r²SCAN gives cleavage through a sheet of W on Rh sites in the (111) plane of Rh [Fm-3m] (4.0 W per nm² or 1 per 4 primitive cells of the plane, neutral cell, cut between atomic planes 2.19 Å apart) (remark: r2SCAN probably overstates the clean faces' magnetism) a rigid separation energy (rigidly separated, far apart) of 5.089 J/m².